hydroxyl-covered (0001) face of alpha-Al2O3 bearing 15.3 bridged OH groups per square nanometre, Al atom (in CH3AlClO3; bonded to O and Cl, and to 3 O of the surface) of the adsorbed product of the step O-AlMeCl* + O3 → O-AlCl(OOOMe)* (earlier: AlMe2Cl monomer binds at O-H and loses Me as CH4), coverage 0.73 per nm²; HSE06 ΔSCF on r²SCAN+rVV10 geometries (remark: its lab check passed, but had no case like this; its calibration, in a metal, may not carry over; the product may have lower forms); Al 2p3/2 core-level binding energy (CLBE, from the surface's pre-adsorption vacuum level, aligned to one measured peak) 78.40 eV
bare NiAl(110) surface, surface Al atom (bonded to 6 Ni and 2 Al, and to O of the adsorbate; 0.2 Å above the adsorbate-free surface's top heavy atom) beside intact adsorbed WOCl4, coverage 1.08 per nm²; RPBE ΔSCF on r²SCAN+rVV10 geometries (remark: its lab check passed, but had no case like this; partly dissociated, with a bond stretched by over 18%; its calibration, in a metal, may not carry over); Al 2p3/2 core-level binding energy relative to EF (calibrated against one experimental peak) 72.91 eV
OH/H-terminated AlN(10-10) (one OH on each top-layer Al, one H on each top-layer N), Al atom (bonded to 3 C, and to O of the surface) of intact adsorbed AlMe3, coverage 1.08 per nm²; HSE06 ΔSCF on r²SCAN+rVV10 geometries (remark: its lab check passed, but had no case like this; the surface is metastable, as it has a lower form; its calibration, in a metal, may not carry over); Al 2p3/2 core-level binding energy (CLBE, from the surface's pre-adsorption vacuum level, aligned to one measured peak) 76.84 eV
hydroxylated hexagonal La2O3(0001) with a surface OH concentration of 10.0 × 10¹⁴ cm⁻², Al atom (in CH4AlO; bonded to O and C, and to 2 O of the surface) of the adsorbed product of the step O-AlMe2* + H2O → O-AlMe(OH)* + CH4 (earlier: AlMe3 monomer binds at O-H and loses Me as CH4), coverage 0.83 per nm²; PBEsol ΔSCF on r²SCAN+rVV10 geometries (remark: its lab check passed, but had no case like this; one of several forms of this termination; the surface is metastable, as it has a lower form; its calibration, in a metal, may not carry over; the product may have lower forms; a little less sure, as it converged slowly); Al 2p3/2 core-level binding energy (CLBE, from the surface's pre-adsorption vacuum level, aligned to one measured peak) 76.87 eV
monoclinic HfO2(-111) hydroxylated to 2.3 bridged and 2.3 terminal OH groups/nm², Al atom (bonded to H and 2 C, and to 2 O of the surface) of intact adsorbed AlHMe2, coverage 0.76 per nm²; PBEsol ΔSCF on r²SCAN+rVV10 geometries (remark: its lab check passed, but had no case like this; its calibration, in a metal, may not carry over; a bond of the surface opens); Al 2p3/2 core-level binding energy (CLBE, from the surface's pre-adsorption vacuum level, aligned to one measured peak) 78.00 eV
pristine wurtzite ZnO(10-10), Al atom (in CH3Al; bonded to C, and to 3 O of the surface) of the adsorbed product of the step AlMe2* → AlMe* + Me* (earlier: AlMe3 monomer dissociates at its bond to Me), coverage 0.75 per nm²; r²SCAN ΔSCF on r²SCAN+rVV10 geometries (remark: its lab check passed, but had no case like this; its calibration, in a metal, may not carry over; the product may have lower forms); Al 2p3/2 core-level binding energy (CLBE, from the surface's pre-adsorption vacuum level, aligned to one measured peak) 78.41 eV
adsorbate-free Al (111) facet, surface Al atom (bonded to 6 Al, and to 2 Co of the adsorbate; 0.7 Å above the adsorbate-free surface's top heavy atom) beside the adsorbed product of the step CCTBA → CO* + C11H10Co2O5* (CCTBA dissociates at its Co-C bond), coverage 0.91 per nm²; r²SCAN ΔSCF on r²SCAN+rVV10 geometries (remark: its lab check passed, but had no case like this; the product may have lower forms); Al 2p3/2 core-level binding energy relative to EF (calibrated against one experimental peak) 72.93 eV; EB(Al 2p3/2) − EB(substrate Al 2p3/2) 0.28 eV; initial-state part of BE(Al 2p3/2) − BE(substrate Al 2p3/2) 0.40 eV; final-state (screening) contribution to the Al 2p3/2 binding energy shift from the substrate line -0.12 eV
(111) face of TiN with NH filling all positions of the missing next nitrogen layer, Al atom (bonded to 2 C and Cl, and to N of the surface) of intact adsorbed AlMe2Cl, coverage 1.08 per nm²; PBEsol ΔSCF on r²SCAN+rVV10 geometries (remark: its lab check passed, but had no case like this; an idealized termination; its calibration, in a metal, may not carry over; a bond of the surface opens); Al 2p3/2 core-level binding energy relative to EF (calibrated against one experimental peak) 72.90 eV
bare MgO(100), Al atom (in C2H6Al; bonded to 2 C, and to 2 O and 2 Mg of the surface) of the adsorbed product of the step AlMe3 → AlMe2* + Me*, coverage 0.71 per nm²; HSE06 ΔSCF on r²SCAN+rVV10 geometries (remark: its lab check passed, but had no case like this; its calibration, in a metal, may not carry over; the product may have lower forms); Al 2p3/2 core-level binding energy (CLBE, from the surface's pre-adsorption vacuum level, aligned to one measured peak) 77.29 eV
bare InP(110) surface, Al atom (in C2H6Al; bonded to 2 C, and to 2 P of the surface) of the adsorbed product of the step AlMe3 → AlMe2* + Me*, coverage 0.68 per nm²; r²SCAN ΔSCF on r²SCAN+rVV10 geometries (remark: its lab check passed, but had no case like this; its calibration, in a metal, may not carry over; the product may have lower forms); Al 2p3/2 core-level binding energy (CLBE, from the surface's pre-adsorption vacuum level, aligned to one measured peak) 77.98 eV
β-Si3N4(0001) with 6.0 F and 6.0 NH per nm², Al atom (bonded to 3 Cl, and to F of the surface) of intact adsorbed AlCl3, coverage 0.67 per nm²; HSE06 ΔSCF on r²SCAN+rVV10 geometries (remark: its lab check passed, but had no case like this; its calibration, in a metal, may not carry over); Al 2p3/2 core-level binding energy (CLBE, from the surface's pre-adsorption vacuum level, aligned to one measured peak) 80.96 eV